Computed values

[r2SCAN+D4] trigonal bismuth tellurobromide (BiTeBr) (P3m1): net moment = 0.00 μB per atom